Computed values

With r²SCAN, we obtain for Cl6CsPdRb (F-43m) a calculated widest DOS gap near the Fermi level E_F of 1.537 eV and a calculated highest occupied to lowest unoccupied eigenvalue gap of 1.537 eV. With GGA-PBEsol, we obtain for the V_{S}⁰ defect (6-fold site) in AgCrS2 (R3m) (28-atom simulation cell, -2% equibiaxial strain parallel to (0001)) a calculated widest DOS gap near the Fermi level E_F of 0.276 eV and a calculated highest occupied to lowest unoccupied eigenvalue gap of 0.276 eV. Calculations on Br substituting for S (next to 1 Pt and 2 Sn) in a sheet of SnPt2S6 (1 in 18) with HSE03 (remark: doubtful) yield a calculated widest DOS gap near the Fermi level E_F of 1.268 eV. Calculations on the Sn_{Si}⁰ defect (site 1 of 2) in GeO8Si2Sn (Cmm2) (calculated in a cell of 24 atoms) with HSE06@PBE yield a calculated widest DOS gap near the Fermi level E_F of 4.634 eV and a calculated highest occupied to lowest unoccupied eigenvalue gap of 4.634 eV. Calculations on the Nb_{Hf} defect in C2HfSi (R3m) ((0001) biaxial strain ε_∥ = +2.25% (ordered-cell indexing), 1 of 7 sublattice sites) with GGA-PBE yield a calculated widest DOS gap near the Fermi level E_F of 1.211 eV and a calculated highest occupied to lowest unoccupied eigenvalue gap of 0.000 eV. Calculations on Al2GaIn2P5 (Pm) with GGA-PBE yield a calculated widest DOS gap near the Fermi level E_F of 1.202 eV and a calculated highest occupied to lowest unoccupied eigenvalue gap of 1.202 eV. Calculations on Zn3S2Se (Cm) with PW91 yield a calculated widest DOS gap near the Fermi level E_F of 1.588 eV and a calculated highest occupied to lowest unoccupied eigenvalue gap of 1.588 eV. Calculations on Ti substituting for Si (site 1 of 2) in HfZrSi2O8 (I-4m2) (1 in 6) with HSE03 yield a calculated widest DOS gap near the Fermi level E_F of 5.713 eV and a calculated highest occupied to lowest unoccupied eigenvalue gap of 5.713 eV. With HSE06@PBE, we obtain for the Sn_{Si} defect (site 1 of 6) in ordered Ge0.625Si0.375 (P3m1) (1 out of 18) a calculated widest DOS gap near the Fermi level E_F of 0.734 eV and a calculated highest occupied to lowest unoccupied eigenvalue gap of 0.734 eV. With HSE, we obtain for ordered Si0.5Ge0.5 (Pm) a calculated widest DOS gap near the Fermi level E_F of 0.911 eV and a calculated highest occupied to lowest unoccupied eigenvalue gap of 0.911 eV. Measurements on Si0.5Ge0.5 (alloy, amorphous) find an optical gap of 1.43 eV (film, hydrogenated a-Si,Ge:H, about 50 at.% Ge, magnetron sputtered, Tauc plot). With HSE03, we obtain for Zr2S3Se (P3m1) a calculated widest DOS gap near the Fermi level E_F of 0.932 eV and a calculated highest occupied to lowest unoccupied eigenvalue gap of 0.932 eV. Calculations on the V_{S}⁰ defect (site 3 of 5) in S5SeZn6 (P3m1) (calculated in a cell of 36 atoms) with HSE06@PBE yield a calculated widest DOS gap near the Fermi level E_F of 2.173 eV and a calculated highest occupied to lowest unoccupied eigenvalue gap of 2.173 eV.